First-principles data

[DFT (r2SCAN)] MgIr6Si4 (No. 187): mean surface energy of the equilibrium shape = 2.08 J/m², share of the equilibrium shape on its main form of face = 51 %, flatness of the equilibrium shape = 1.136, elongation of the equilibrium shape = 1, sphericity of the equilibrium shape = 0.96, formation energy of a 5 nm particle = -0.453 eV per atom
[DFT (r2SCAN)] TlCaHfF7 (No. 63): electronic permittivity by r2SCAN = 2.42
[r²SCAN+rVV10] In31CrTe16S32 (No. 8): density = 4.52 g/cm³, energy above competing phases = 55 meV/atom, cohesive energy = 3.41 eV/atom
[DFT (r2SCAN)] YAg2In (No. 225): net magnetic moment = 0.0 μB/atom